First-principles data

B2 PdCu by AM05 => average Fermi velocity 4.039 10⁵ m/s
Ir (iridium), +3.6% uniaxial strain along [001], other dimensions held by DFT-PBEsol => avg. NN distance r_NN 2.708 angstrom, shortest Ir–neighbor distance in the first coordination shell 2.708 angstrom, maximum first-shell bond length around iridium 2.758 angstrom